Simulation summary

TiN(001) bonded to AlF<sub>3</sub>(11−20)
functional: r2SCAN+rVV10
remark: this method failed a lab check: a work of adhesion's change between two substrates
work of separation (WoS): 0.520 J m⁻²
work of adhesion W<sub>ad</sub> (at most 2γ_metal): 0.523 J m⁻²
Young–Dupré contact angle: 135 °

Ba<sub>2</sub>SnO<sub>4</sub>(001)/SrN<sub>6</sub>(001) interface, fit 2
functional: r2SCAN+rVV10
work of interfacial separation: 0.295 J m⁻²
minimum distance across the interface d<sub>min</sub>: 2.55 Å
dipole-induced potential shift at the interface: -1.30 eV

VNi<sub>3</sub>(101)/BaWO<sub>4</sub>(001) interface, fit 3
functional: r2SCAN+rVV10
minimum distance across the interface d<sub>min</sub>: 1.76 Å
dipole-induced potential shift at the interface: 0.362 eV

I41/amd Mo2N(101) on Cmcm TiSi2(010)
functional: r2SCAN+rVV10
work of interfacial separation: 4.60 J m⁻²
minimum distance across the interface d<sub>min</sub>: 2.33 Å
contact potential difference V<sub>CPD</sub>: -1.52 eV

Bi<sub>2</sub>TeS<sub>2</sub> (space group R3m, #160)
functional: r2SCAN+D4
ε<sub>misfit</sub> for the best simple lattice match to h-BN(0001) without symmetry breaking: 4.57 %

ZrVGe (space group I4/mmm)
functional: r²SCAN
density ρ: 6.94 g/cm³
decomposition energy (negative if stable): -87 meV/atom
cohesion energy: 5.50 eV/atom
total DOS at the Fermi energy: 0.34 per eV per atom

Hf(0001)/SrSb<sub>2</sub>O<sub>6</sub>(11-20) interface
functional: r2SCAN+rVV10
remark: this method failed a lab check: work of separation
work of interfacial separation: 5.06 J m⁻²

MnAl<sub>2</sub>Si (space group P4<sub>2</sub>/mnm, #136)
functional: r²SCAN
formation energy per atom: -0.16 eV/atom